First-principles data

formula  symmetry  theory  result
SrPd4Sn4  I4/m  DFT (r2SCAN)  L* 83; a* -1; CIELAB b* 4; CIELAB chroma C* 4
VS2  P-6m2  r2SCAN+rVV10  effective mass of holes in the a–b plane 2.5 m0; c-axis hole effective mass 0.82 m0
Sc5SbSe5  C2/m  DFT (r2SCAN)  imaginary part of the interband dielectric function at 3 eV 8.5; imaginary part of the interband dielectric function at 5 eV 7.2
C24H36F3NO2  P1  r2SCAN+rVV10  V/N 8.2 Å^3/atom